## (111) surface of germanium with every outermost atom terminated by a single hydrogen atom, etch step (*Ge)SiHF2 + HCl(g) → *GeH + SiHClF2(g) (HCl breaking the last Si-Ge back bond), cell area 1.25 nm²
transition-state theory on HSE06-D3(BJ)//r²SCAN+rVV10 with a CCSD(T) cluster correction results
remark: r2SCAN+rVV10 missed its lab check on barriers
log10 of the rate of crossing the barrier in s⁻¹ (from the gas at 1 Torr, per free site, 25 °C): -22.0
log10 of the rate of crossing the barrier in s⁻¹ (from the gas at 1 Torr, per free site, 250 °C): -11.6
log10 of the rate of crossing the barrier in s⁻¹ (from the gas at 1 Torr, per free site, 600 °C): -6.0
log10 of the rate constant of crossing the barrier in s⁻¹ (from the adsorbed state, 25 °C): -15.7
log10 of the rate constant of crossing the barrier in s⁻¹ (from the adsorbed state, 250 °C): -4.2

## InGaZnO₄ (IGZO) (P2/m), zinc–aluminum complex (Zn_Ga–Al_Ga), Ga/Zn row ordering, q = -1
r2SCAN results
remark: such values missed their lab check
initial-state O 1s binding-energy shift from the perfect crystal (one atom 1.2 Å from the defect's centre): -0.78 eV
initial-state O 1s binding-energy shift from the perfect crystal (one atom 1.4 Å from the defect's centre): -1.12 eV
initial-state O 1s binding-energy shift from the perfect crystal (mean over 4 atoms 2.7 Å from the defect's centre): -0.67 eV
initial-state O 1s binding-energy shift from the perfect crystal (one atom 3.3 Å from the defect's centre): -0.60 eV
initial-state O 1s binding-energy shift from the perfect crystal (one atom 3.4 Å from the defect's centre): -0.55 eV

## surface reaction Al(CH₃CH(CH₂)CH₃)3I(ads) → Al(CH₃CH(CH₂)CH₃)3(ads) + I(ads) on Al₃Ti(110) with Al termination
harmonic transition-state theory on rev-vdW-DF2 results
remark: this method missed its lab check on barriers; no saddle was found on the path
log10 of the forward rate constant in s⁻¹ (200 °C): 11.2
log10 of the forward rate constant in s⁻¹ (300 °C): 11.8
log10 of the forward rate constant in s⁻¹ (400 °C): 12.2
log10 of the backward rate constant in s⁻¹ (300 °C, per site at unit coverages): 11.4

## wurtzite-structure GaN with 16.7% of its cation sites occupied by Gd, (0001) film with ε_xx = ε_yy = -2% in the film plane, one Ga₄₀Gd₈N₄₈ SQS supercell, all dipoles reversed together via the layered hexagonal structure
LDA results
spontaneous polarization (half the charge switched along c): 132.5 μC/cm²

## Hf₀.₅Zr₀.₅O₂ with the monoclinic P21/c structure, Be acceptors on 3.12% of the cation sublattice, O-site vacancies (1.56%) providing charge compensation, in-plane cell vectors of the polar phase's (111) plane scaled by +2% biaxial strain, own orientation of lowest energy, one special quasi-random Zr₁₆Hf₁₅BeO₆₃ cell
r²SCAN+rVV10 results
density: 7.970 g/cm³
effective polar phonon frequency: 338 cm-1

## the gas-phase dissociation AuCl(C2H4) → Au(C2H4) + Cl
PBE0-D3(BJ)//ωB97X-D3(BJ) results
remark: not checked against measurements
bond dissociation energy at 0 K: 4.52 eV

## the reaction Ru(CH3C(O)CHC(CH2)O)(acac)2* → Ru(acac)2* + CH3C(O)CHC(CH2)O* on Ru(0001) precovered with 15.7 Si per nm², 1.59 nm² cell, acac: acetylacetonate
RPBE//rev-vdW-DF2 results
remark: this method puts whole depositions too far uphill; the search may have missed a lower arrangement of the layer
reaction energy (each species adsorbed separately): -3.15 eV

## InF₃(01-12) slab, ligand transfer F* + Hhfac → hfac* + HF, which hands hfac to a top In atom (originally bonded to 6 F), 1.17 nm² supercell
transition-state theory on rev-vdW-DF2//r²SCAN+rVV10 results
remark: r2SCAN+rVV10 missed its lab check on barriers; the products lie above the transition state
log10 of the rate constant of crossing the barrier in s⁻¹ (from the adsorbed state, 150 °C): 6.9
log10 of the rate constant of crossing the barrier in s⁻¹ (from the adsorbed state, 250 °C): 8.1
log10 of the rate constant of crossing the barrier in s⁻¹ (from the adsorbed state, 350 °C): 8.9

## Hf₀.₅Zr₀.₅O₂ with the monoclinic P21/c structure, Mg acceptors on 6.25% of the cation sublattice, O-site vacancies (3.12%) providing charge compensation, in-plane cell vectors of the polar phase's (001) plane scaled by 0% biaxial strain, own orientation of lowest energy, one special quasi-random Hf₁₅Zr₁₅Mg₂O₆₂ cell
PBEsol results
remark: not checked against measurements
shortest edge of the pseudocubic cell: 5.040 Å
middle edge of the pseudocubic cell: 5.214 Å
longest edge of the pseudocubic cell: 5.280 Å

## β-Si₃N₄ (0001) surface with NH₂ and NH densities of 6.0 and 6.0 nm⁻², respectively, reaction N-H* + MgCp2 → N-Mg(C5H5)* + CpH (first ligand exchange), 1.50 nm² supercell
transition-state theory on r²SCAN+rVV10 results
remark: this method missed its lab check on barriers; a higher saddle may lie on the way
log10 of the rate constant of crossing the barrier in s⁻¹ (from the adsorbed state, 100 °C): -4.2
log10 of the rate constant of crossing the barrier in s⁻¹ (from the adsorbed state, 200 °C): -0.7
log10 of the rate constant of crossing the barrier in s⁻¹ (from the adsorbed state, 300 °C): 1.6
log10 of the rate constant of crossing the barrier in s⁻¹ (from the adsorbed state, 400 °C): 3.3

## amorphous phase of In-Ga-Zn-O with 10:1:1 cation stoichiometry, O atom (bonded to 3 In; 2.96 Å from the defect) at an O vacancy holding one H (charge -1; as H on metal; the missing O was bonded to 3 In; nearest metals In at 2.1 Å, In at 2.2 Å, In at 2.4 Å, Ga at 2.9 Å and In at 3.5 Å)
HSE06 on r²SCAN geometries results
remark: such values missed their lab check; a learned potential made the glass; it may ionize in a larger cell; metals trap two of the electrons, and in HSE06 such forms are almost never as stable as charge +1; includes a lasting rearrangement of the glass
quadrupole coupling C_Q of ¹⁷O: 5.95 MHz

## splitting of a free CBrI₃ molecule into neutral CBrI₂ and I fragments
r²SCAN-D4//ωB97X-D3(BJ) results
remark: not checked against measurements
bond dissociation energy at 0 K: 1.37 eV

## Mo(110) with 3.6×10¹⁴ F/cm² on its terrace, etch step *MoO2F + *F → MoO2F2(g) (the Mo is an adatom, and takes F from the terrace), 1.12 nm² supercell
r²SCAN+rVV10 results
remark: not checked against measurements
activation barrier (from the start of the path): 0.76 eV
reverse barrier (from the adsorbed products): 0.40 eV
overall barrier (largest rise from any state to a later one, desorption included): 4.72 eV

## alpha-quartz SiO2 (P3221), Be on Si's site, in its lowest form at each charge
HSE06 results
remark: not checked against measurements
lowest principal value of the elastic dipole (positive if it expands the crystal) (charge -2, Fermi level at the valence band top): -1.9 eV
middle principal value of the elastic dipole (positive if it expands the crystal) (charge -2, Fermi level at the valence band top): -0.2 eV
highest principal value of the elastic dipole (positive if it expands the crystal) (charge -2, Fermi level at the valence band top): 0.8 eV

## SiCl4 adsorbed on Si/Ti-terminated C54-TiSi2(131) (axes a < b < c)
rev-vdW-DF2 results
shortest bond from adsorbate Cl to surface Ti: 2.69 Å
longest Cl-Si bond length within the adsorbate: 2.09 Å

## bare TiN(100) surface, reaction SiMe2(NMe2)2 → SiMe2(NMe2)* + NMe2* (SiMe2(NMe2)2 = bis(dimethylamino)dimethylsilane), in-plane cell area 1.16 nm², pressure of the gas 10 Pa
transition-state theory on optB88-vdW//r²SCAN+rVV10 results
remark: r2SCAN+rVV10 missed its lab check on sticking probabilities; the product can fall back, so it assumes a further step that takes 1 s
log10 of the net rate per site in s⁻¹, ignoring competing reactions (150 °C): -1.7
log10 of the net rate per site in s⁻¹, ignoring competing reactions (250 °C): -2.6
log10 of the net rate per site in s⁻¹, ignoring competing reactions (350 °C): -4.3
log10 of the net rate per site in s⁻¹, ignoring competing reactions (450 °C): -5.8

## one Ag atom on free-standing monolayer 1H-MoS2 with Re in place of one Mo
HSE06+rVV10 on r²SCAN+rVV10 geometries results
remark: the same calculation in r2SCAN+rVV10 missed its lab check
binding energy (at its deepest site, against the free atom, positive if bound): 0.83 eV
energy relative to the free atom (at the transition state for passing through): 4.14 eV
energy relative to an adatom on the pristine sheet (at its deepest site): -0.11 eV
energy relative to an adatom on the pristine sheet (at the transition state for passing through): 4.86 eV

## gaseous GaCl(OPh), name: chloro(phenoxo)gallium
ωB97M-V//ωB97X-D3(BJ) results
remark: not checked against measurements
adiabatic electron affinity: 3.12 eV

## 4H-silicon carbide (P6₃mc), beryllium dopant on a carbon site (Be_C), 4H structure, beryllium shifted off the quasicubic carbon site to an interstitial-like position next to the vacancy, charge state +4
HSE06 results
remark: from a small supercell, whose images affect the defect strongly
distance from Be to C (the 3 nearest C among the neighbors of Be and of its starting site): 1.81 Å
stretching force constant between Be and C (the 3 nearest C among the neighbors of Be and of its starting site): 5.2 eV/Å²
distance from Be to Si (the 3 nearest Si among the neighbors of Be and of its starting site): 2.30 Å
stretching force constant between Be and Si (the 3 nearest Si among the neighbors of Be and of its starting site): 5.1 eV/Å²
distance from Be to Si (the 4th to 5th nearest Si among the neighbors of Be and of its starting site): 2.32 Å
stretching force constant between Be and Si (the 4th to 5th nearest Si among the neighbors of Be and of its starting site): 4.0 eV/Å²

## unsupported (100) slab of rutile TiO₂ (space group P42/mnm) containing 6 cation layers, 3 adsorbed HF per face in a 2×2 cell (54 Å²)
LDA on r²SCAN+rVV10 geometries results
remark: not checked against measurements
surface energy (mean of both faces, relative to the crystal and free HF at 0 K): -0.38 J/m²
energy change from the bare film (per HF taken up, negative if favorable): -1.634 eV

## neutral I atom interacting with a neutral Bi atom in vacuum, lowest state found, E(AB) − E(A) − E(B)
scalar-relativistic ωB97M-V results
remark: not checked against measurements; lacks spin-orbit coupling, which matters here
interaction energy (1.2 Å apart): 169.0 eV
interaction energy (1.3 Å apart): 113.7 eV
interaction energy (1.4 Å apart): 77.45 eV
interaction energy (1.5 Å apart): 53.04 eV
interaction energy (1.6 Å apart): 36.20 eV
interaction energy (1.8 Å apart): 16.06 eV

## α-alumina (R-3c), nitrogen hopping between interstitial positions, path: the lowest for long-range travel, charge -3
r2SCAN results
remark: not checked against measurements
lowest principal value of the saddle's elastic dipole less the ground state's orientation average (positive if it expands the crystal): -6.0 eV
middle principal value of the saddle's elastic dipole less the ground state's orientation average (positive if it expands the crystal): 2.7 eV
highest principal value of the saddle's elastic dipole less the ground state's orientation average (positive if it expands the crystal): 11.6 eV

## rutile SnO2 (P42/mnm), P on Sn's site, charge +1, no free-carrier scattering, 1e20 defects/cm³
r²SCAN + T-matrix and Boltzmann transport results
remark: this method missed its lab check on dopants that give free carriers; the defect's scattering is probably a little low
lattice thermal conductivity at 300 K (perpendicular to c): 31.6 W/(m K)
lattice thermal conductivity at 300 K (along c): 44.7 W/(m K)

## oxygen-deficient Sc-doped rutile TiO₂ (2 Ti-site Sc and 1 O vacancy in 8 f.u.), (110) layer lattice-matched by strain to SnO₂, lowest in energy of the arrangements tried, Cm space group
DD-PBE0 on r²SCAN+rVV10 geometries results
remark: not checked against measurements; for one orientation of the dopants
calculated band gap: 3.71 eV

## otherwise H-covered Si(001)-2×1 with rebonded SB steps, reaction PH2* + H* → PH* + H2(g) (elimination from an adsorbed fragment; the group's H leaves with the other site's H) at two neighbouring rebonded atoms at a step's foot (Si-PH2 and Si-H), 4.73 nm² cell
r²SCAN+rVV10 results
remark: the saddle may be that of another motion
zero-point correction to the activation barrier: -0.15 eV

## ZrO₂ in the polar orthorhombic phase (space group Pca2_1, No. 29) with uncompensated V_O on 4.69% of O sites, mechanically free Zr₃₂O₆₁ cell, single-domain switching by way of Pbcm, oxygen traversing the cation layers
r²SCAN+rVV10 results
remark: this method missed its lab check; real films switch at far lower fields
intrinsic coercive field from the path's steepest slope (forward): 11.3 MV/cm
intrinsic coercive field from the path's steepest slope (backward): 11.2 MV/cm

## a 3-layer stack of WSi2N4 in AbBcBbA BcCaCcB CbBaBbC stacking, sites lettered from the bottom, anions in capitals
r²SCAN+rVV10 results
remark: not checked against measurements
share of the conduction band minimum on layer 2 from the bottom: 92 %
share of the conduction band minimum on layer 3 from the bottom: 8 %

## amorphous indium zinc oxide with an atomic In:Zn ratio of 1:3, O atom (bonded to 2 In and 2 Zn; 2.43 Å from the defect) at interstitial H (charge -1; as a hydroxyl; nearest metals Zn at 2.2 Å, Zn at 2.3 Å, In at 2.5 Å, In at 2.6 Å and In at 2.6 Å)
HSE06 on r²SCAN geometries results
remark: such values missed their lab check; a learned potential made the glass; it may ionize in a larger cell; metals trap two of the electrons, and in HSE06 such forms are almost never as stable as charge +1; includes a lasting rearrangement of the glass
quadrupole coupling C_Q of ¹⁷O: 1.97 MHz

## N incorporated at one Ru lattice site in the surface plane of RuAl(110) with mixed Al–Ru termination, optimized geometry has N off its nominal site
rev-vdW-DF2 results
remark: this method missed its lab check on pure metals
substitution energy (N taken from gaseous NH3 minus 3/2 H2, Ru returned to solid Ru): 0.86 eV
segregation energy (from the like site 4.2 Å deep, negative if this site is favored): -1.74 eV

## Cu2O(100) with 5.6 bridging OH per nm² (a model of copper's native oxide) versus amorphous SiO2 with 4.1 OH per nm², initial uptake of MoOCl4 with no inhibitor, precursor at 10 Pa
transition-state theory on optB88-vdW//r²SCAN+rVV10 (no better than guessing on published processes) results
remark: r2SCAN+rVV10 missed its lab check on sticking probabilities; first steps on ideal surfaces, not a film's selectivity; one patch of a glass that a learned potential made; the slab has a lower form; this approach missed its lab check on selectivity; uptake on oxidised Cu may be too high
log10 of the uptake rate on oxidised Cu over that on SiO2 (250 °C): 1.1
log10 of the uptake rate on oxidised Cu over that on SiO2 (400 °C): 1.9
log10 of the uptake rate on oxidised Cu over that on SiO2 (550 °C): 2.4

## cubic diamond (carbon), chlorine substitutional (Cl_C), charge +2, spin 1/2, about C3v symmetry, nucleus: C with 4 C at 1.52 to 1.54 Å, 3.67 Å from the atom with the most spin, mean of 3 alike
DD-PBE0 on HSE06 geometries results
isotropic ¹³C hyperfine coupling a: 10.7 MHz
axial ¹³C hyperfine coupling b (A∥ = a + 2b): 1.33 MHz
net spin on the atom (in its Voronoi cell): 0.010 electrons

## monoclinic hafnium oxide, hydrogen–nitrogen complex (Hᵢ–N_O), O site, CN = 3 (Hf), d_avg = 2.08 Å, M = 0 μB (q = +2), 1 μB (q = +1)
r2SCAN results
remark: one charge is never the lowest (negative U); one vibration describes it poorly; from an extrapolated curve; such barriers missed their lab check, and real ones can be far lower
classical capture barrier from the configuration-coordinate curves (electron capture at charge +2): 0.00 eV
Marcus capture barrier (electron capture at charge +2): 0.02 eV